Calculated properties

DFT-r2SCAN predicts that EuBiO2(NO3) [Cm] has a Fermi-level DOS including spin-orbit effects of 0.60 per eV per atom.